[B3LYP] In₂Al₄P₃As₃ (space group Cm, monoclinic) (remark: doubtful: it includes the strain energy of another functional's geometry): mixing enthalpy with respect to Cm In₂PAs and Cm Al₂PAs = 20.47 meV per atom